tetragonal MoO3 (space group P4/nmm)
functional: r2SCAN + SOC
remark: The undoped crystal's own electrons and holes change the coefficient by 10 μV/K or more up to 10²⁰ per cm³ at 300 K, up to 10²⁰ at 600 K and up to 10²¹ at 900 K, and the second set's often at heavier doping and lower temperature too. Those values, of which some even have their sign reversed, hang on the gap, and on giving electrons and holes the same relaxation time. r2SCAN usually makes a gap too narrow. HSE06 gives these bands a gap of 0.82 eV
undoped a-axis Seebeck coefficient at 300 K: -190 uV/K
undoped a-axis Seebeck coefficient at 600 K: -123 uV/K
undoped a-axis Seebeck coefficient at 900 K: -100 uV/K
undoped c-axis Seebeck coefficient at 300 K: 24 uV/K
undoped c-axis Seebeck coefficient at 600 K: 131 uV/K
undoped c-axis Seebeck coefficient at 900 K: 350 uV/K

rhombohedral CaLaBiTe (space group R3m)
functional: r2SCAN + SOC
remark: The undoped crystal's own electrons and holes change the coefficient by 10 μV/K or more up to 10¹⁹ per cm³ at 300 K, up to 10¹⁹ at 600 K and up to 10²⁰ at 900 K, and the second set's often at heavier doping and lower temperature too. Those values, of which some even have their sign reversed, hang on the gap, and on giving electrons and holes the same relaxation time. r2SCAN usually makes a gap too narrow. HSE06 gives these bands a gap of 0.14 eV
undoped a-axis Seebeck coefficient at 300 K: -101 uV/K
undoped a-axis Seebeck coefficient at 600 K: -95 uV/K
undoped a-axis Seebeck coefficient at 900 K: -91 uV/K
undoped c-axis Seebeck coefficient at 300 K: -170 uV/K
undoped c-axis Seebeck coefficient at 600 K: -128 uV/K
undoped c-axis Seebeck coefficient at 900 K: -115 uV/K